First-principles data

At the HSEsol level, C1 Sn1 Y1 Zr1 (P-3m1) shows a computed band gap of 0.0 eV.

At the HSE06 level, O9 Sr3 Y4 (R3) shows a computed band gap of 5.2 eV.